Simulation summary

[r²SCAN] NaTc₃As₂ in C2/m, monoclinic: formation energy = -0.3 eV/atom
[r2SCAN, averaged at 300 K, over all directions] In₂AlN₃ in Cmc2₁, orthorhombic: mean hole mass = 1.81 mₑ
[r2SCAN+rVV10] α-cadmium diphosphide: bulk modulus = 65 GPa
[r²SCAN] Mn5Ir in Cmmm: energy of the cheapest swap of two unlike atoms = 0.39 eV
[r²SCAN] Y₂ZnTe in Cmcm, orthorhombic (remark: the magnetic order is undecided): largest atomic moment = 0.10 μB, magnetisation = 0.05 T, size of the spin polarisation at Fermi level = 15 %, lead of parallel spins over the best other order = 2 meV per magnetic atom
[r²SCAN] NaAu4Cd2 in I4/mmm: net magnetic moment = 0.0 μB/atom
[DD-r2SCANH with spin-orbit coupling] AgMoO₂(AsO₄) in Pnma, orthorhombic: calculated band gap = 3.8 eV
[r²SCAN] TiNb₄C₄ in C2/m, monoclinic: shear modulus = 154 GPa, Young's modulus = 382 GPa
[r2SCANh] SrEuMnO₄ in I4mm, tetragonal: density = 6.64 g/cm³, energy above competing phases = 8 meV/atom
[r²SCAN] Sr2AlNbO6 in Fm-3m: formation energy = -3.3 eV/atom
[r²SCAN] KNb4O6 in P4/mmm: density = 5.93 g/cm³, energy above competing phases = 0 meV/atom, cohesive energy = 6.45 eV/atom, states at Fermi level = 0.26 per eV per atom
[r²SCAN] Pd15PtBi4 in P4/mmm, (113) surface: surface energy = 1.2 J/m2
[r2SCAN+U ΔSCF, scaled to measurement] SrBrCl in F4̄3m, cubic: estimated energy of Ce³⁺'s lowest 4f-5d absorption = 3.63 eV
[HSE06] diopside (calcium magnesium disilicate) in C2/c, monoclinic: calculated least direct gap = 6.96 eV, density = 3.25 g/cm³, energy above competing phases = -8 meV/atom; vs experiment: density = 3.27 g/cm³ (diopside)
[an estimate of Ce³⁺'s light (r2SCAN+U ΔSCF and a learned potential's force constants, scaled to measurement)] Ca₂PN₃ in Cmce, orthorhombic: estimated energy of Ce³⁺'s 5d-4f emission = 2.08 eV
[r2SCANh] Li₃InNb₈O₂₂ in P1, triclinic: formation energy = -2.7 eV/atom
[r2SCAN+rVV10] barium orthothiosilicate (Ba₂SiS₄) in P2₁/m, monoclinic: density = 3.84 g/cm³, energy above competing phases = -40 meV/atom, cohesive energy = 5.00 eV/atom; vs experiment: Ba2SiS4 (orthorhombic, Pnma): density = 3.93 g/cm³ (X-ray density)
[an estimate of Ce³⁺'s light (r2SCAN+U ΔSCF and a learned potential's force constants, scaled to measurement)] Ba₄Zr₃O₁₀ in I4/mmm, tetragonal: estimated energy of Ce³⁺'s 5d-4f emission = 3.22 eV
[RPBE] Zr₂ZnN(010) slab in Cmcm, orthorhombic, slab: large: adsorption energy of OH by RPBE = -1.241 eV
[r²SCAN] A15 Nb₃Au (remark: the magnetic order is undecided): net magnetic moment = 0.2 μB/atom
[r2SCAN+rVV10] PrRh₂Zn₉ in I4₁/amd, tetragonal: elongation of the equilibrium shape = 1.04, flatness of the equilibrium shape = 1, share of the equilibrium shape on its main form of face = 22 %, mean surface energy of the equilibrium shape = 1.54 J/m², formation energy of a 5 nm particle = -0.207 eV per atom, sphericity of the equilibrium shape = 0.98
[r2SCAN, from the Fermi surface] RuIr2 in P-3m1: mean plasma frequency = 9.53 eV
[r2SCAN+rVV10] Rb₂TaNiS₄(001) slab in C2/c, monoclinic: ionization energy = 3.8 eV
[r²SCAN] HfRhSn in P6̄2c, hexagonal: volume = 19 Å³/atom
[GGA-PBEsol] dititanium nitride (Ti₂N) in Cmcm, orthorhombic, (130) surface: surface energy = 2.0 J/m2
[r2SCAN+rVV10] Ba₃Sn₂As₄ in P2₁/c, monoclinic: bulk modulus = 40 GPa
[B3LYP] Ca₇Zn₂₄PdO₃₂ in P1, triclinic (remark: the magnetic order is undecided): net magnetic moment = 0.0 μB/atom
[r²SCAN] β-elemental tin in I4₁/amd, tetragonal: net magnetic moment = 0.0 μB/atom
[r2SCAN, against HSE06's band edges] zircon-type ScVO4 in I41/amd, Ru on V's site: defect's donor level, below the conduction-band bottom = 1.55 eV, defect's acceptor level, above the valence-band top = 3.28 eV, defect's deepest level, from the nearer band edge = 1.55 eV, peak of the defect's emission = 1.67 eV, defect's classical barrier to capture = 0.73 eV
[r2SCAN+rVV10] SrInBi in P4/nmm: density = 6.33 g/cm³, energy above competing phases = 149 meV/atom, cohesive energy = 2.96 eV/atom, states at Fermi level = 0.38 per eV per atom
[r2SCAN+rVV10] Sc5Se4 in I4/m: volume = 23 Å³/atom
[r2SCAN+rVV10] ZnAlSbTe in R3m, (11-20) surface, against: water: semilocal ionisation energy = 5.02 eV, semilocal electron affinity = 3.42 eV